First-principles data

At the r2SCAN+rVV10 level, Li9Rh4Cd2In5 (space group Pmm2) shows a total magnetic moment per atom of 0.0 μB/atom.